Calculated properties

Formula  Symmetry  System  Method  Remark  Result
SrOs2O6  No. 193  -  N12  -  atomic volume 14 Å³/atom
TaMnNi5Rh  No. 47  -  vdW-DF-C09  -  net magnetic moment μ 0.5 μB/atom
IrNi4  No. 139  -  SevenNet-l3i5 (machine-learned potential)  -  bulk modulus B 214 GPa
Pt3Mg  No. 139  -  PBEsol  without LO-TO splitting  highest phonon wavenumber at q = 0 (without LO–TO splitting) 287 1/cm
delta-Ni2Al3  No. 164  -  AM05  -  average DOS within approximately ±0.2 eV of the Fermi level 0.258 states/eV per atom
MnCu14Ge  No. 123  -  PBEsol  -  lowest optical-branch frequency at the BZ center (negative for an imaginary mode) 98.28 1/cm
La4As2SSe2  C2/m  +1% uniaxial strain along [010]  HSE06  -  theoretical E_gap 0.0 eV
VCo6Ge6  No. 191  at the lattice parameters of HfCo6Ge6  PBEsol  -  theoretical E_gap 0.0 eV
SiBr4  No. 15  at a pressure of 8 GPa  rVV10  doubtful  hole eff. mass (directional harmonic avg.) 1.149 m₀
ZrPd2Si3  No. 139  at the lattice parameters of ZrNi2Si3  PBEsol  -  average DOS within approximately ±0.4 eV of the Fermi level 0.307 states/eV per atom
delta-TiH2  Fm-3m  -  LAK  -  average DOS within approximately ±0.2 eV of the Fermi level 0.559 states/eV per atom; average electron speed at the Fermi level 1.960 10⁵ m/s
Magnéli phase V8O15  -  +1.5% uniaxial deformation along [010]  r²SCAN  -  theoretical E_gap 0.0 eV
ZrTa3Pt2Ge4  Cm  -0.5% uniaxial strain along [001]  r²SCAN  -  atomic volume 17 Å³/atom
HfTa3Nb4  No. 141  -  PET-OMat-S (machine-learned potential)  -  heat of formation 0.0 eV per atom
Cu2CdSiSe2Te2  No. 5  -  PBEsol  -  atomic volume 24 Å³/atom
Pb2Hf7O16  No. 148  sheared by +5.4% between the [1-100] and [0001] axes  PET-MAD-S 1.6 (machine-learned potential)  -  strain energy per atom 10.64 meV/atom; stress in shear 4.991 GPa
La2NiVO6  No. 148  at a pressure of 4.5 GPa  r²SCAN  -  cell parameter a 5.503 Å; unit-cell edge length c 13.19 Å; mass per unit volume 6.963 g/cc; mean nearest-neighbour distance 2.019 Å; shortest O nearest-neighbour distance 1.911 Å; distance from O to its farthest first-shell neighbor 2.017 Å
C8H6N2O2S4  No. 2  at a pressure of 3 GPa  rVV10  -  hole eff. mass (directional harmonic avg.) 0.481 m₀
CsAlSe2  No. 15  at the lattice parameters of CsGaSe2  r²SCAN  -  hole eff. mass (directional harmonic avg.) 1.564 m₀; isotropic shear modulus μ (Hill approximation) 7.63 GPa; polycrystalline Young's modulus (Hill) 19.47 GPa; Poisson's ratio (Voigt–Reuss–Hill average) 0.275; polycrystalline longitudinal elastic wave velocity vl 2.553 km s⁻¹
Ti2Zr2O  P4/mmm  +1.6% biaxial strain in the (110) plane  OFR2  -  atomic volume 17 Å³/atom
Sn4Ge10SiC  P1  -  TM  doubtful: it includes the strain energy of another functional's geometry  heat of formation 0.2 eV per atom
FeCo6Pt7  No. 12  (001) in-plane biaxial strain of +3%, no out-of-plane cell relaxation  PBEsol  doubtful  strain energy per atom 37.09 meV/atom
TaO2  No. 225  -  RPA@r2SCAN  -  heat of formation -2.5 eV per atom
Co3Cd2  No. 123  -  SevenNet-0 (machine-learned potential)  doubtful: it relaxed to a cell whose proportions differ from the given one's by over 8%; without LO-TO splitting  highest phonon wavenumber at q = 0 (without LO–TO splitting) 224 1/cm